Simulation summary

Formula  System  Method  Effective coordination number of Gd  Mean bond length of Gd [Å]  Effective coordination number of Hf  Mean bond length of Hf [Å]  Effective coordination number of O  Mean bond length of O [Å]
non-polar orthorhombic (Pbcn) HfO2 with Gd on 6.25% of the cation sites and compensating vacancies on 1.56% of the O sites  clamped to the polar phase's (111) plane at +3% biaxial strain, in its own lowest orientation, one quasi-random Hf30Gd2O63 cell  r2SCAN+rVV10  5.9  2.297  5.8  2.093  2.9  2.100